Calculated properties

[PBEsol on HSE06 geometries] α-quartz GeO₂, Y_{Ge}–F_{O}, charge +1, spin 1/2, about C1 symmetry, nucleus: Ge with 4 O at 1.71 to 1.77 Å, 4.03 Å from the atom with the most spin: C_Q(⁷³Ge) = 25.4 MHz, net spin within the atom's Voronoi cell = 0.000 electrons